Simulation summary

formula; symmetry; case; theory; remark; result
β-Si3N4; P63/m; O substituting for N (site 2 of 2), 1 in 16; PBE; -; "mean distance from the doped site to its 3 nearest neighbours 1.824 Å; change in volume per atom 1.105 %"
monoclinic SnPtS2Te2; P2/m; Br_{Te}, doped with 25% bromine; rev-vdW-DF2; doubtful; mean distance from the doped site to its 3 nearest neighbours 2.875 Å
monoclinic ordered Sn0.5Ge0.5S0.25Se0.75; Pm; Tl_{Sn} (site 1 of 4), doped with 25% thallium; rVV10; -; "mean distance from the doped site to its 3 nearest neighbours 3.072 Å; change in volume per atom 0.614 %"
AgCuS; Pnma; Cd substituting for Cu, 25% Cd; PBE; -; "mean distance from the doped site to its 3 nearest neighbours 2.591 Å; change in volume per atom 9.035 %"
hexagonal BaSi2 (barium silicide); P6/mmm; Ga_{Si}, substitution level 1/24; PBEsol; -; mean distance from the doped site to its 3 nearest neighbours 2.425 Å
alpha-germanium(II) selenide; -; Al_{Ge}, doped with 25% aluminum; rev-vdW-DF2; -; "mean distance from the doped site to its 3 nearest neighbours 2.493 Å; change in volume per atom -0.253 %"
PtPdSe4; P21/c; P substituting for Se (site 2 of 2), 1 in 16; rev-vdW-DF2; -; "mean distance from the doped site to its 3 nearest neighbours 2.374 Å; change in volume per atom -7.323 %"
trigonal ordered WS0.5Se1.5; P3m1; Cl_{Se} (site 2 of 3), substitution level 1/12; PBE+D3(BJ); doubtful: the cell may not be fully relaxed; mean distance from the doped site to its 3 nearest neighbours 2.525 Å
orthorhombic ordered Sn0.5Si0.25Ge0.25O2; Immm; F_{O} (next to 1 Ge, 1 Si and 1 Sn), substitution level 1/16; r2SCAN; doubtful: the result may have an error that comes from the set-up or the analysis; mean distance from the doped site to its 3 nearest neighbours 2.136 Å
trigonal Si2CGe; P3m1; P_{Si} (3-fold site), substitution level 1/18; r2SCAN; doubtful: a label or description may not fit the structure that was computed; mean distance from the doped site to its 3 nearest neighbours 2.361 Å
trigonal Rb3As5O9; P31m; Sn_{As} (site 1 of 2), substitution level 1/10; r2SCAN; -; "mean distance from the doped site to its 3 nearest neighbours 2.079 Å; change in volume per atom 4.328 %"
RbAu3Se2; P-3m1; Sb substituting for Se, 16.7% Sb; PBEsol; -; mean distance from the doped site to its 3 nearest neighbours 2.623 Å
Hf3Ti3N4O6; Amm2; P substituting for O (next to 1 Hf and 2 Ti), 1 in 18; r2SCAN; doubtful: the cells may differ in a second way, such as a distortion that only some of them made, so their differences needn't come from the stated change; mean distance from the doped site to its 3 nearest neighbours 2.135 Å
1T-palladium ditelluride; -; Cl_{Te}, +0.8% biaxial strain in the (0001) plane, 1/18 doping; PBEsol; doubtful; mean distance from the doped site to its 3 nearest neighbours 2.683 Å
orthorhombic ordered GeS0.5Se0.5; Pmn2_1; Li_{Ge} (next to 3 S), doped with 25% lithium; rev-vdW-DF2; -; "mean distance from the doped site to its 3 nearest neighbours 2.665 Å; change in volume per atom -8.777 %"